DFT results

We ran PBE on orthorhombic InAl2PAs2(100) surface [Imm2] (6.1 Å film) and found that its surface energy is 0.71 J m-2.
We ran PBEsol on rhombohedral potassium yttrium tetrafluoride(11-20) surface [R-3m] (8.1 Å film) and found that its surface energy is 0.39 J m-2.
We ran r2SCAN on rhombohedral CoRu(11-20) surface [R-3m] (6.4 Å film) (remark: doubtful: it includes the strain energy of another functional's geometry) and found that its surface energy is 2.52 J m-2.
We ran revPBE+D3(BJ) on the (11-20) surface of MgZnSSe [P3m1] (8.1 Å film) (remark: doubtful: it includes the strain energy of another functional's geometry) and found that its surface energy is 0.60 J m-2.
We ran r2SCAN on wurtzite gallium antimonide(10-10) surface (11.4 Å film) and found that its surface energy is 0.48 J m-2.
We ran PBEsol on the (010) surface of AlBN2 [Cm] (6.7 Å film) and found that its surface energy is 2.15 J m-2.
We ran PBEsol on the (11-20) surface of Hg4ZnSe5 [R3m] (4.3 Å film) and found that its surface energy is 0.17 J m-2.
When orthorhombic gallium(II) chloride(001) surface [Pnna] (9.5 Å film) is calculated with PBEsol, the surface energy is 0.04 J m-2.
When rhombohedral ordered Ga0.5Al1.5O3(11-20) surface [R-3] (9.7 Å film) is calculated with PBE+D3(BJ) (remark: doubtful: it includes the strain energy of another functional's geometry), the surface energy is 2.10 J m-2.
When orthorhombic TaNbCN(100) surface [Imm2] (7.5 Å film) is calculated with PBEsol (remark: doubtful: it includes the strain energy of another functional's geometry), the surface energy is 3.12 J m-2.
We ran PET-OMat-S (machine-learned potential) on the (0001) surface of ilmenite-type LiNbO3 [R-3] (4.7 Å film) and found that its surface energy is 0.23 J m-2.
We ran PET-MAD-S 1.6 (machine-learned potential) on vacancy-ordered double perovskite cesium hexaiodostannate(111) surface (6.7 Å film) and found that its surface energy is 0.07 J m-2.
When C40 tantalum disilicide(0001) surface [P6422] (11.0 Å film) is calculated with PBE, the surface energy is 2.36 J m-2.
We ran PBE on hexagonal ordered Hf0.5Zr0.5N(11-20) surface [P-6m2] (7.9 Å film) and found that its surface energy is 2.45 J m-2.
We ran PBEsol on monoclinic tantalum diarsenide(110) surface [C2/m] (12.5 Å film) and found that its surface energy is 1.57 J m-2.
We ran PET-OMat-S (machine-learned potential) on MnP-type zirconium monotelluride(010) surface (7.6 Å film) and found that its surface energy is 0.85 J m-2.